First-principles data

DFT (r2SCAN) predicts that NbTe4(100) surface (space group P4/mcc) (6.5 Å film) has a calculated band gap of 0.00 eV. When bulk NbTe4 (P4/mcc) is measured, the band gap is 0 eV (metallic, no gap).
HSE12s gives NbNi (space group P4/mmm) a calculated band gap of 0.00 eV.